Simulation summary

HfZrBi (Pnma), (001) surface, d_slab = 14.2 Å
functional: GGA-PBEsol
density of electronic states g(E) within roughly 0.2 eV on either side of the Fermi level: 0.955 states/eV per atom

MgLaNi2Ga2 (P-3m1), (11-20) surface, 8.4 Å film
functional: HSE
density of electronic states g(E) within roughly 0.2 eV on either side of the Fermi level: 0.587 states/eV per atom

Hf4FeSi (P4/mcc), (101) surface, d_slab = 8.2 Å
functional: r²SCAN
density of electronic states g(E) within roughly 0.2 eV on either side of the Fermi level: 0.959 states/eV per atom

auricupride (AuCu3), (311) surface, d_slab = 6.7 Å
functional: LDA
density of electronic states g(E) within roughly 0.2 eV on either side of the Fermi level: 0.263 states/eV per atom

Sr4In2Ga (R-3m), (10-11) surface, d_slab = 4.8 Å
functional: r²SCAN
density of electronic states g(E) within roughly 0.2 eV on either side of the Fermi level: 1.486 states/eV per atom

Co2PtPd (P4/mmm), (110) surface, d_slab = 5.6 Å
functional: GGA-PBEsol
density of electronic states g(E) within roughly 0.2 eV on either side of the Fermi level: 1.624 states/eV per atom
spin polarization ratio near the Fermi energy: -77.06 %
maximum local spin moment: 2.103 μ_B

Ti7Rh (Immm), (100) surface, d_slab = 7.7 Å
functional: r²SCAN
density of electronic states g(E) within roughly 0.2 eV on either side of the Fermi level: 1.285 states/eV per atom

Ti2GaC MAX phase (P63/mmc), (10-10) surface, 13.2 Å film
functional: HSEsol
density of electronic states g(E) within roughly 0.2 eV on either side of the Fermi level: 0.359 states/eV per atom

HfNiSi2 (P4/nmm)
functional: TM
density of electronic states g(E) within roughly 0.2 eV on either side of the Fermi level: 0.597 states/eV per atom

Co3PdNi (R3m), (11-20) surface, d_slab = 5.1 Å
functional: r²SCAN
density of electronic states g(E) within roughly 0.2 eV on either side of the Fermi level: 0.828 states/eV per atom
spin polarization ratio near the Fermi energy: -54.21 %
maximum local spin moment: 2.081 μ_B

Ca2Pd2Au3 (C2/m), (110) surface, 12.0 Å film
functional: GGA-PBEsol
density of electronic states g(E) within roughly 0.2 eV on either side of the Fermi level: 0.336 states/eV per atom

Pt4Ni (I4/m), (110) surface, d_slab = 8.6 Å
functional: HSE
density of electronic states g(E) within roughly 0.2 eV on either side of the Fermi level: 0.412 states/eV per atom
spin polarization ratio near the Fermi energy: -24.30 %
maximum local spin moment: 1.506 μ_B